Computed values

[DFT-r2SCAN] Sc₂Ru₃In [Cmmm], (100) face, 4.4 Å film: work function = 3.90 eV